When Ba3Rh(CN)3 (P63/m) is calculated with the study of doping limits (r2SCAN, against HSE06's band edges), the p-type doping limit above the valence-band top is -0.35 eV.
We ran the study of doping limits (r2SCAN+rVV10, against HSE06's band edges) on Sc₂SnTe₄ (Pnma) and found that its p-type doping limit above the valence-band top is -0.07 eV and its n-type doping limit below the conduction-band bottom is 0.48 eV.
We ran the study of doping limits (r2SCAN+rVV10, against HSE06's band edges) on GaGeTe (R3̄m) and found that its p-type doping limit above the valence-band top is -0.92 eV and its n-type doping limit below the conduction-band bottom is 0.03 eV.
We ran the study of doping limits (r2SCAN+rVV10, against HSE06's band edges) on CuBe2GaTe4 (I-4) and found that its p-type doping limit above the valence-band top is 0.02 eV, its n-type doping limit below the conduction-band bottom is 0.63 eV and its lower doping limit is 0.02 eV.
When RuAsTe (P2₁/c) is calculated with the study of doping limits (r2SCAN+rVV10, against HSE06's band edges), the p-type doping limit above the valence-band top is 0.04 eV and the n-type doping limit below the conduction-band bottom is 0.17 eV.
When zircon-type NbBO₄ is calculated with the study of doping limits (r2SCAN, against HSE06's band edges), the p-type doping limit above the valence-band top is 0.99 eV and the n-type doping limit below the conduction-band bottom is -0.74 eV.
We ran the study of doping limits (r2SCAN, against HSE06's band edges) on defect chalcopyrite ZnGa₂Se₄ and found that its p-type doping limit above the valence-band top is 0.68 eV and its n-type doping limit below the conduction-band bottom is 0.458 eV.
When Mg₃WO₆ (P2₁/c) is calculated with the study of doping limits (r2SCAN, against HSE06's band edges), the p-type doping limit above the valence-band top is 2.09 eV.